First-principles data

crystal; symmetry; system; theory; remark; result
C₂SiTi₃; P6₃/mmc; Rh-for-Si substitution (RhSi); optB86b-vdW on r2SCAN geometries; not checked against measurements; solution energy (against bulk Rh and bulk Si) 0.57 eV
CTa; Fm3̄m; Ga-for-Ta substitution (GaTa), Δμi ≤ 0 and vacancy E_f ≥ 0 as the only bounds on the rich limits, no limits from other compounds; RPBE on r2SCAN geometries; not checked against measurements; "solution energy (Ta-rich, Ga from bulk Ga) 2.88 eV; solution energy (C-rich, Ga from bulk Ga) 2.46 eV"
NTa; P6̄2m; La-for-Ta substitution (LaTa), most favorable crystallographically distinct site; RPBE on r2SCAN geometries; "not checked against measurements; may not be converged with the cell's size"; solution energy (against bulk La and bulk Ta) 1.77 eV
N₂TaTi; I4₁/amd; Mn-for-Ti substitution (MnTi), chemically ordered alloy; RPBE on r2SCAN geometries; not checked against measurements; solution energy (against bulk Mn and bulk Ti) 2.64 eV
NTi₂; P4₂/mnm; I interstitial (Iᵢ), most stable site, I next to 8 Ti and 3 N, host Ti/N displaced off the lattice sites, I taken from I2 gas; r2SCAN+rVV10 on rescaled r2SCAN geometries; "not checked against measurements; the lowest interstitial has a host atom off its site, which may take a high barrier to reach; in the undisturbed crystal it would dissolve less, bind to vacancies more strongly and perhaps move faster; the small cell strains the interstitial, raising its energy"; "solution energy (without zero-point energy) 6.58 eV; solution energy (with zero-point energy from r2SCAN) 6.61 eV"
CoTi; Pm-3m; C trapped at a vacancy of Co, C next to 2 Co and 4 Ti, including the vacancy's formation, C taken from CH4 with release of H2, removed Co referred to the pure element; r2SCAN meta-GGA; "not checked against measurements; run without spin, though r2SCAN and PBEsol would make the crystal ferromagnetic; a site further from the vacancy may bind it more"; "solution energy (without zero-point energy) 0.98 eV; solution energy (with zero-point energy) 0.43 eV"
CW; P6̄m2; B interstitial (Bᵢ), lowest-energy site, B coordinated by 3 C, relative to α-rhombohedral B; r2SCAN meta-GGA; not checked against measurements; solution energy (without zero-point energy) 0.83 eV
CHf; Fm3̄m; Sc-for-Hf substitution (ScHf), Δμi ≤ 0 and vacancy E_f ≥ 0 as the only bounds on the rich limits, no limits from other compounds; PBEsol on r2SCAN geometries; not checked against measurements; "solution energy (Hf-rich, Sc from bulk Sc) 0.29 eV; solution energy (C-rich, Sc from bulk Sc) -0.93 eV"
RuSi; Pm3̄m; Cr-for-Ru substitution (CrRu); RPBE on r2SCAN geometries; "not checked against measurements; may not be converged with the cell's size"; solution energy (against bulk Cr and bulk Ru) 0.85 eV
borosilicate glass (Si₃₀B₈O₇₂ model, Si:B = 15:4); -; one CO2 molecule, deepest energy well in a single cell, centered 2.96 Å from the closest atom of the undisturbed matrix, with a closest contact of 2.79 Å between O and B; r2SCAN+rVV10; "not checked against measurements; the glass is a bond-switching model"; "solution energy (from the free gas, negative if bound) -0.52 eV; zero-point correction to the solution energy 0.02 eV"
a-SiOₓ (x = 1.75, Si₄₀O₇₀ model); -; one N2 molecule, deepest energy well in a single cell, centered 3.23 Å from the closest atom of the undisturbed matrix, with a closest contact of 3.11 Å between N and O; PBE0-D3(BJ) on r2SCAN+rVV10 geometries; "not checked against measurements; the glass is a bond-switching model"; solution energy (from the free gas, negative if bound) -0.29 eV
added Ti atom in a-Ni₆₀Nb₄₀; -; geometry-optimized from the largest cavities, site average; r2SCAN meta-GGA; "not checked against measurements; a learned potential made the glass"; "solution energy (against bulk Ti) 0.04 eV; solution energy at the easiest hop's saddle (against bulk Ti) 1.36 eV"
Al₂Pt; Fm3̄m; Nb-for-Pt substitution (NbPt), Δμi ≤ 0 and vacancy E_f ≥ 0 as the only bounds on the rich limits, no limits from other compounds; PBEsol on r2SCAN geometries; not checked against measurements; "solution energy (Pt-rich, Nb from bulk Nb) 4.69 eV; solution energy (Al-rich, Nb from bulk Nb) 2.09 eV"
an extra La atom in amorphous SiO2 of low density; -; charge +2, Fermi level at mid-gap, mean over cells' lowest sites; r2SCAN+rVV10 on r2SCAN geometries; "not checked against measurements; the glass is a bond-switching model"; "solution energy (against bulk La) -0.32 eV; solution energy (against a free La atom) -4.54 eV"
HfB2; P6/mmm; Na on Hf's site; r2SCAN meta-GGA; "not checked against measurements; may not be converged with the cell's size"; solution energy (against bulk Na and bulk Hf) 3.86 eV
MoP; P6̄m2; one F atom captured by the Mo monovacancy, F coordinated by 2 Mo and 4 P, vacancy formation energy included, F referenced to F₂ gas and removed Mo to elemental Mo; RPBE on rescaled r2SCAN geometries; not checked against measurements; "solution energy (without zero-point energy) 1.38 eV; solution energy (with zero-point energy from r2SCAN) 1.41 eV"